When thortveitite-type In₂Si₂O₇ (temperature: 500) is calculated with DFT (r2SCAN), the κL along c at 500 K (r2SCAN-BTE) is 5.90 W/m-K.